Calculated properties

At the PBEsol level, TaNb₃Se₆ (Pm) ((001) in-plane biaxial strain of +1%) shows a maximum first-shell bond length around niobium of 2.971 angstrom and a lattice strain Δd/d0 of the (001) planes of -0.775 %.